Calculated properties

GGA-PBEsol predicts that rhodium on the cobalt site (8-fold site) in Co₃Ga₂Ge₂ in #71 (dopant: Rh, 16.7%) has an electronic DOS in a window of about ±0.4 eV centered on the Fermi energy of 0.541 states/eV per atom, a degree of spin polarisation around EF of 0.26 %, a total spin moment ms of the cell of 1.34 μ_B and a max. atomic spin moment ms of 0.378 μ_B. GGA-PBEsol predicts that a neutral tin monovacancy in InSnBi in #156 (simulation box of 27 atoms) has an electronic DOS in a window of about ±0.4 eV centered on the Fermi energy of 0.530 states/eV per atom. GGA-PBEsol gives a neutral Zn-on-La antisite in La2AgZn4Ge3 in P-4m2 (30-atom cell) an electronic DOS in a window of about ±0.4 eV centered on the Fermi energy of 0.292 states/eV per atom. GGA-PBEsol predicts that YScSb₂ in #166 has an electronic DOS in a window of about ±0.4 eV centered on the Fermi energy of 0.189 states/eV per atom. BEEF-vdW predicts that Zr₅AlC₂ in #187 has an electronic DOS in a window of about ±0.4 eV centered on the Fermi energy of 0.589 states/eV per atom. r²SCAN predicts that a neutral magnesium-on-gallium antisite defect in MgPdGa in #187 (simulation box of 36 atoms) has an electronic DOS in a window of about ±0.4 eV centered on the Fermi energy of 0.300 states/eV per atom. HSE predicts that a neutral nitrogen monovacancy (next to 2 Ta and 2 Zr) in ZrTa₂N₄ in #63 (simulation box of 42 atoms) has an electronic DOS in a window of about ±0.4 eV centered on the Fermi energy of 0.267 states/eV per atom. HSE predicts that indium on the magnesium site in Mg₃RhPd₂Ga₃ in #189 (substituted fraction x = 1/9) has an electronic DOS in a window of about ±0.4 eV centered on the Fermi energy of 0.319 states/eV per atom. LDA predicts that a neutral germanium-on-titanium antisite defect (11-fold site) in Ti₅Ge₂Sb in #140 (simulation box of 32 atoms) has an electronic DOS in a window of about ±0.4 eV centered on the Fermi energy of 0.966 states/eV per atom. GGA-PBEsol predicts that AuSn₄Sb₅ in #69 has an electronic DOS in a window of about ±0.4 eV centered on the Fermi energy of 0.526 states/eV per atom. GGA-PBEsol predicts that arsenic on the silicon site in CaPdAlSi₂ in #119 (substituted fraction x = 1/18) has an electronic DOS in a window of about ±0.4 eV centered on the Fermi energy of 0.224 states/eV per atom. WC predicts that YIr₃B₂ in #191 has an electronic DOS in a window of about ±0.4 eV centered on the Fermi energy of 0.360 states/eV per atom. r²SCAN predicts that LaMo₁₁Ir₄ in #1 (pair arrangement: intermediate) (remark: doubtful: the cells may differ in a second way, such as a distortion that only some of them made, so their differences needn't come from the stated change) has an electronic DOS in a window of about ±0.4 eV centered on the Fermi energy of 0.950 states/eV per atom and a pair binding energy (negative = bound) of -1.442 eV. r²SCAN predicts that Ti substituting for In (11-fold site) in Ni2In3 in P-3m1 (1 in 18) has an electronic DOS in a window of about ±0.4 eV centered on the Fermi energy of 0.361 states/eV per atom. mBEEF gives a neutral Rh vacancy in MgRhPdGa in F-43m (32-atom cell) an electronic DOS in a window of about ±0.4 eV centered on the Fermi energy of 0.360 states/eV per atom. r²SCAN+D3(BJ) gives TaWMo2S8 in Pm an electronic DOS in a window of about ±0.4 eV centered on the Fermi energy of 0.225 states/eV per atom. HSE gives HfTiSi in #62 an electronic DOS in a window of about ±0.4 eV centered on the Fermi energy of 0.595 states/eV per atom. optPBE-vdW gives La₃Pt₄Ge₄ in #71 an electronic DOS in a window of about ±0.4 eV centered on the Fermi energy of 0.660 states/eV per atom. vdW-DF3-opt2 predicts that lead on the arsenic site in Sc₅Co₂As in #69 (substituted fraction x = 1/4) has an electronic DOS in a window of about ±0.4 eV centered on the Fermi energy of 1.046 states/eV per atom. vdW-DF3-opt1 gives a neutral interstitial carbon atom in RuCu₅ in #12 (simulation box of 30 atoms) an electronic DOS in a window of about ±0.4 eV centered on the Fermi energy of 0.475 states/eV per atom. BLYP gives nitrogen on the oxygen site (next to 1 Ti) in Sr₃Ti₂O₆ in #139 (dopant: N, 16.7%) an electronic DOS in a window of about ±0.4 eV centered on the Fermi energy of 0.361 states/eV per atom. r²SCAN gives a neutral indium monovacancy (4-fold site) in ordered SrAg₂In₁.₅Al₀.₅ in #115 (simulation box of 30 atoms) an electronic DOS in a window of about ±0.4 eV centered on the Fermi energy of 0.487 states/eV per atom. r²SCAN gives the neutral fluorine self-interstitial in Rb₂OsF₆ in #225 (simulation box of 36 atoms) (remark: doubtful: the cells may differ in a second way, such as a distortion that only some of them made, so their differences needn't come from the stated change) an electronic DOS in a window of about ±0.4 eV centered on the Fermi energy of 0.172 states/eV per atom. rev-vdW-DF2 gives a neutral gallium monovacancy (5-fold site) in Ba₂AuGa₃Ge₄ in #115 (simulation box of 40 atoms) an electronic DOS in a window of about ±0.4 eV centered on the Fermi energy of 0.356 states/eV per atom.